DFT results

Calculations on a Sb dopant on a Ge site in erbium pyrogermanate (Er<sub>2</sub>Ge<sub>2</sub>O<sub>7</sub>) with DD-RSH-CAM (remark: 4f levels left out) yield a donor level (1+/0) above E<sub>v</sub> of 5.33 eV, a donor level (1+/0) below E<sub>c</sub> of 2.22 eV, an acceptor level (0/1-) above E<sub>v</sub> of 5.37 eV and an acceptor level (0/1-) below E<sub>c</sub> of 2.19 eV.
With r2SCAN+rVV10 with HSE06 band edges, we obtain for S on N's site in Zn(NH3)CO3 in Pna21 a transition level (1+/1-) above E<sub>v</sub> of 3.03 eV and a transition level (1+/1-) below E<sub>c</sub> of 2.77 eV.
With r²SCAN, we obtain for the (10-10) surface of La3AgGeS7 in P63 (ending in S over S and La, from the bulk band edges) an IP of 5.91 eV.
With r²SCAN, we obtain for the UV<sub>2</sub>Al<sub>20</sub> (100) surface in Fd-3m (top layer 2 Al, then UAl<sub>4</sub>) a workfunction of 4.15 eV.